Computed values

At the r2SCAN+rVV10 level, Ca1 In2 Se4 in Cmcm shows a dNN(In–Se) of 2.63 Å and a dNN(Ca–Se) of 2.88 Å.
At the r²SCAN level, BaCe(AsO4)2 in P-3 shows a dNN(As–O) of 1.65 Å, a dNN(Ce–O) of 2.23 Å and a dNN(Ba–O) of 2.97 Å.
According to r²SCAN, Np1 P3 Zn3 in P63/mmc has a dNN(Zn–P) of 2.31 Å and a dNN(Np–P) of 2.87 Å.
At the r2SCAN+U level, CoP3O9 in P-1 shows a dNN(P–O) of 1.46 Å and a dNN(Co–O) of 1.86 Å.
At the r2SCAN+rVV10 level, C5H6N4O in P21/c shows a dNN(H–O) of 1.00 Å, a dNN(H–N) of 1.01 Å, a dNN(C–H) of 1.08 Å and a dNN(C–N) of 1.30 Å.
According to r²SCAN, half-Heusler NbCoSn has a dNN(Co–Sn) of 2.57 Å and a dNN(Nb–Co) of 2.57 Å.
At the r²SCAN level, Ac1 N4 Na2 Tc1 in Pmn21 shows a dNN(Tc–N) of 1.79 Å, a dNN(Na–N) of 2.33 Å and a dNN(Ac–N) of 2.41 Å.
According to r²SCAN, weberite Na2CuInF7 has a dNN(Cu–F) of 1.88 Å, a dNN(In–F) of 2.06 Å and a dNN(Na–F) of 2.26 Å.
According to r2SCAN+U, O5 Pu1 Tl4 in I4/m has a dNN(Pu–O) of 2.01 Å and a dNN(Tl–O) of 2.55 Å.
At the r²SCAN level, B1 Pt2 Rh4 Zr2 in I4/mmm shows a dNN(Rh–B) of 2.07 Å, a dNN(Pt–B) of 2.08 Å and a dNN(Zr–Rh) of 2.85 Å.
At the r2SCAN+rVV10 level, Nb5Te8 in C2/m shows a dNN(Nb–Te) of 2.73 Å.
At the r²SCAN level, Au1 Ba1 Si3 in I4mm shows a dNN(Au–Si) of 2.54 Å, a Si–Si nearest-neighbor distance of 2.57 Å and a dNN(Ba–Si) of 3.34 Å.
According to r²SCAN, Mg1 Si1 in P21/m has a Si–Si nearest-neighbor distance of 2.36 Å and a dNN(Mg–Si) of 2.69 Å.
At the r²SCAN level, Cu1 Ni1 in Fd-3m shows a Cu–Cu nearest-neighbor distance of 2.42 Å and a Ni–Ni nearest-neighbor distance of 2.42 Å.
According to r2SCAN+rVV10, Br2 Cl2 Pa1 in Cmmm has a dNN(Pa–Cl) of 2.54 Å and a dNN(Pa–Br) of 2.88 Å.
At the r²SCAN level, C1 Co2 Si1 Sn1 Y2 in Cm shows a dNN(Co–C) of 1.76 Å, a dNN(Co–Si) of 2.31 Å, a dNN(Co–Sn) of 2.51 Å and a dNN(Y–C) of 2.56 Å.
According to r²SCAN, Ga1 Ir2 Y5 in I4/mcm has a dNN(Y–Ir) of 2.85 Å and a dNN(Y–Ga) of 3.24 Å.
According to r2SCAN+rVV10, C1 Sb2 Ta2 in R-3m has a dNN(Ta–C) of 2.19 Å and a dNN(Ta–Sb) of 2.97 Å.
At the r²SCAN level, double perovskite Sr2MgMoO6 in P21/c shows a dNN(Mo–O) of 1.91 Å, a dNN(Mg–O) of 2.06 Å and a dNN(Sr–O) of 2.55 Å.
According to r2SCAN+U+rVV10, Cl9 K2 Ti3 in P-1 has a dNN(Ti–Cl) of 2.36 Å and a dNN(K–Cl) of 3.00 Å.
At the r²SCAN level, Ag1 Sr5 in P4/mmm shows a dNN(Sr–Ag) of 3.42 Å and a Sr–Sr nearest-neighbor distance of 3.72 Å.
At the r²SCAN level, Sr2MnN3 in P-1 shows a dNN(Mn–N) of 1.71 Å and a dNN(Sr–N) of 2.59 Å.
At the r²SCAN level, MgTi5Co4 in P4/mmm shows a dNN(Ti–Co) of 2.56 Å and a Mg–Mg nearest-neighbor distance of 2.98 Å.
According to r²SCAN, Ba3 Ni2 Zn4 in C2/m has a dNN(Ni–Zn) of 2.46 Å and a dNN(Ba–Zn) of 3.22 Å.
According to r²SCAN, Al3 Pt2 Ru1 in P4/mmm has a dNN(Ru–Al) of 2.58 Å and a dNN(Pt–Al) of 2.62 Å.
According to r2SCAN+U+rVV10, Cr3 O16 P4 in Cccm has a dNN(P–O) of 1.48 Å and a dNN(Cr–O) of 1.80 Å.
According to r²SCAN, TiV12Al3 in Pmmm has a V–V nearest-neighbor distance of 2.30 Å, a dNN(V–Al) of 2.67 Å and a dNN(Ti–V) of 2.68 Å.
According to r2SCAN+rVV10, C15H17N3O in P-1 has a dNN(H–N) of 1.02 Å, a dNN(C–H) of 1.08 Å, a dNN(C–O) of 1.22 Å, a dNN(C–N) of 1.33 Å and a C–C nearest-neighbor distance of 1.38 Å.
At the r²SCAN level, Au1 Mn1 Se4 in P2/m shows a Se–Se nearest-neighbor distance of 2.37 Å, a dNN(Au–Se) of 2.50 Å and a dNN(Mn–Se) of 2.59 Å.
At the r²SCAN level, K2(H2O2)(C2O4) in C2/c shows a dNN(H–O) of 1.01 Å, a dNN(C–O) of 1.25 Å and a dNN(K–O) of 2.72 Å.
At the r²SCAN level, Al1 La2 Sn1 in Amm2 shows a dNN(Al–Sn) of 2.80 Å, a dNN(La–Al) of 3.33 Å and a dNN(La–Sn) of 3.35 Å.
According to r²SCAN, Al15 Ba2 Mg2 in R-3m has an Al–Al nearest-neighbor distance of 2.75 Å, a Mg–Mg nearest-neighbor distance of 2.88 Å and a dNN(Ba–Mg) of 3.43 Å.